## trigonal GeBiSb3Te7 (P3m1)
rev-vdW-DF2 results
calculated gap between the highest occupied and lowest unoccupied levels: 0.146 eV

## WMoTe4 (Cm)
AM05 results
hole conductivity effective mass (directional harmonic mean): 1.310 m0

## monoclinic ScCu2AlO4 (C2/m)
MACE-MPA-0+D3(BJ) (machine-learned potential) results
formation energy from the elements: -2.3 eV/atom

## TaNbC2 (P-6m2), (11-20) surface, 7.6 Å film
PET-OMAD-S (machine-learned potential) results
surface energy σ: 2.5 J m⁻²